Computed values

Se on N's site in wurtzite AlN in P63mc (charge 0, spin 1/2, about Cs symmetry) was studied in HSE06, where its sum of Al atomic spin populations equals 0.64 electrons, its sum of N atomic spin populations equals 0.36 electrons and its sum of Se atomic spin populations equals 0.00 electrons.
Within HSE06, Co_Al in α-alumina (+1 charge state, S = 1/2, symmetry close to C3) is found to have a sum of Al atomic spin populations of 0.01 electrons, a sum of Co atomic spin populations of 1.08 electrons and a sum of O atomic spin populations of -0.09 electrons.